First-principles data

When a Ga atom (bonded to 5 O; 2.54 Å from the defect) at an O vacancy holding two H (charge +2; as one H on metal and a hydroxyl; the missing O was bonded to 1 Ga and 3 Zn; nearest metals Ga at 1.7 Å, Zn at 2.1 Å, Zn at 2.2 Å, Zn at 2.7 Å and Ga at 3.0 Å) in amorphous 1:3:2 indium-gallium-zinc oxide is calculated with DFT-r2SCAN (remark: not checked against measurements; a learned potential made the glass; includes a lasting rearrangement of the glass; without the cell's charged background, about 0.2 eV higher per unit of positive charge; with the core hole its sign may differ), the initial-state Ga 1s core-level shift (CLS) from the mean Ga binding energy in the defect-free film is 0.24 eV and the Ga 1s BE shift (initial state only, same atom, defective minus pristine) is 0.21 eV.
When C (Fd-3m) (under a constant hydrostatic pressure of 4 GPa, in shear on (111) along [11-2], other stresses relaxed, stress and strain counted from the hydrostatic state) is calculated with DFT-r2SCAN, the true (Cauchy) shear stress when sheared by 1.4% is 7.35 GPa, the true (Cauchy) shear stress when sheared by 3.5% is 18.0 GPa, the true (Cauchy) shear stress when sheared by 7% is 34.7 GPa, the true (Cauchy) shear stress when sheared by 10.5% is 49.9 GPa, the true (Cauchy) shear stress when sheared by 14% is 63.4 GPa and the true (Cauchy) shear stress when sheared by 17.5% is 75.1 GPa.